DFT results

[DFT (r2SCAN)] S at the bcc Mo Σ11 (113)[11̄0] symmetric tilt boundary, most stable interstitial site, one solute atom per 0.99 nm² (remark: this method missed its lab check): ΔE_seg (bulk Mo substitutional reference, negative = exothermic segregation) = -2.78 eV
[DFT (r2SCAN)] interfacial Sn at coincident Mo(110)/TiN(001), one solute atom per 0.84 nm², matched at 12:10 surface cells, rotated by 26.2°, TiN strained by -1.9% and -4.1% (remark: not checked against measurements; an idealized interface, with no sites tried inside the TiN): solute binding energy at the most stable site relative to a substitutional site in bulk Mo, negative if bound = -0.57 eV